- Ca2ZnIrO6 [P21/c]: DFT-r2SCAN density 6.24 g cm⁻³, formation energy ΔEcp relative to the most competing phases -13 meV atom⁻¹, energy of cohesion 5.00 eV atom⁻¹